DFT results

1. C dangling bond (backed by three C, a C on a Si site of the top layer) with added NH2 near the interface of SiO2 on the polar faces of 4H-SiC (model 4), distance from interface 1 1.1 Å, within 4H-SiC, (0001) Si-face in contact with SiO2: DFT (r2SCAN) (remark: one site in one model; a lower structure may be missing; the defect moves or rebonds away from this site; its depth differs with its charge; the same calculation in HSE06 missed its lab check) Fermi level above the 4H-SiC VBM at which charge states +1 and 0 have equal formation energy 0.33 eV